{"formula": "MnAu2Sn", "sg": "Fm-3m, No. 225", "xc": "HSE12s", "electronic DOS in a window of about ±0.2 eV centered on the Fermi energy [states/eV per atom]": 0.215, "electron spin polarization in an energy window around EF [%]": -23.61, "maximum site-projected spin moment [μ_B]": 4.497}
{"formula": "Ni2CuSn", "sg": "Fm-3m, No. 225", "xc": "r²SCAN", "electronic DOS in a window of about ±0.2 eV centered on the Fermi energy [states/eV per atom]": 0.518, "Fermi velocity averaged over the Fermi surface [10⁵ m/s]": 6.493}
{"formula": "MoCr4In", "sg": "F-43m, No. 216", "case": "on the lattice of MoCr4Al", "xc": "HSE06", "electronic DOS in a window of about ±0.2 eV centered on the Fermi energy [states/eV per atom]": 0.400, "isotropic shear modulus μ (Hill approximation) [GPa]": 123.0, "VRH Young's modulus [GPa]": 325.8, "elastic stiffness constant C11 [GPa]": 442.9, "elastic stiffness constant C12 [GPa]": 242.2, "elastic stiffness constant C44 [GPa]": 140.9}
{"formula": "Ta2Nb2VN5", "sg": "P-6m2, No. 187", "case": "+3% biaxial strain in the (0001) plane", "xc": "WC", "electronic DOS in a window of about ±0.2 eV centered on the Fermi energy [states/eV per atom]": 0.139}
{"formula": "CaLaGa4", "sg": "F-43m", "case": "on the lattice of CaLaAl4", "xc": "PBEsol+D3(BJ)", "electronic DOS in a window of about ±0.2 eV centered on the Fermi energy [states/eV per atom]": 0.588}
{"formula": "Bi2STeH2", "sg": "P-3m1, No. 164", "xc": "WC", "electronic DOS in a window of about ±0.2 eV centered on the Fermi energy [states/eV per atom]": 0.091}
{"formula": "Co6PtPd", "sg": "P4/mmm", "case": "+1.2% uniaxial strain along [110]", "xc": "PBEsol", "electronic DOS in a window of about ±0.2 eV centered on the Fermi energy [states/eV per atom]": 1.165, "electron spin polarization in an energy window around EF [%]": -71.21, "maximum site-projected spin moment [μ_B]": 1.776, "stress along the uniaxial loading direction (positive for tension) [GPa]": 3.460}
{"formula": "C", "sg": "I4/mmm", "xc": "r2SCAN+D3(BJ)-ATM", "electronic DOS in a window of about ±0.2 eV centered on the Fermi energy [states/eV per atom]": 0.380, "Fermi velocity averaged over the Fermi surface [10⁵ m/s]": 8.463}
{"formula": "Zn2LaSi2", "sg": "P4/mmm", "xc": "vdW-DF2", "electronic DOS in a window of about ±0.2 eV centered on the Fermi energy [states/eV per atom]": 0.324}
{"formula": "Ca3Cd4In2", "sg": "C2/m, No. 12", "xc": "PBEsol", "electronic DOS in a window of about ±0.2 eV centered on the Fermi energy [states/eV per atom]": 0.417}
{"formula": "FeB-type TiSi", "sg": "Pnma, No. 62", "case": "+1.2% shear strain between [001] and [100]", "xc": "HSE06", "electronic DOS in a window of about ±0.2 eV centered on the Fermi energy [states/eV per atom]": 0.207}
{"formula": "Co2S", "sg": "Cmcm", "case": "at 4 GPa", "xc": "vdW-DF", "electronic DOS in a window of about ±0.2 eV centered on the Fermi energy [states/eV per atom]": 0.920}